Simulation summary

Ti3In [I4/mmm]; v2-sregTM; density of states within about 0.2 eV of the Fermi level: 0.893 states/eV per atom; mean Fermi velocity: 2.461 10⁵ m/s
Pt2Au [I4/mmm]; AM05; density of states within about 0.2 eV of the Fermi level: 1.250 states/eV per atom; mean Fermi velocity: 3.667 10⁵ m/s